{"formula": "trimolybdenum silicide", "sg": "Pm3̄n", "case": "phosphorus trapped by the silicon vacancy", "xc": "r²SCAN", "remark": "not checked against measurements", "log₁₀ cv for 50% P trapping at 100 °C (cv in vacancies per host atom)": -115.6, "log₁₀ cv for 50% P trapping at 400 °C (cv in vacancies per host atom)": -64.0, "log₁₀ cv for 50% P trapping at 800 °C (cv in vacancies per host atom)": -40.0}
{"formula": "Ta", "sg": "Im-3m", "case": "P trapped at a vacancy", "xc": "r²SCAN", "remark": "not checked against measurements", "log₁₀ cv for 50% P trapping at 100 °C (cv in vacancies per host atom)": -52.1, "log₁₀ cv for 50% P trapping at 400 °C (cv in vacancies per host atom)": -29.3, "log₁₀ cv for 50% P trapping at 800 °C (cv in vacancies per host atom)": -18.7}